First-principles data

At the DFT (r2SCAN) level, Ba4Ca5 (I4/mmm) shows a distance between the nearest barium and calcium atoms of 4.03 Å and a NN Ca–Ca separation of 4.06 Å.
At the DFT (r2SCAN) level, LaNbNi2Sn2 (Pmn21) shows a distance between the nearest niobium and nickel atoms of 2.39 Å, a distance between the nearest nickel and tin atoms of 2.54 Å and a distance between the nearest lanthanum and nickel atoms of 2.84 Å.